Simulation summary

crystal & symmetry & functional & formation energy [eV per atom] \\
\hline
Cu2AgZn & P4/mmm & GGA-PBEsol & -0.01 \\
MoIr2Si2 & No. 164 & vdW-DF-cx & -0.29 \\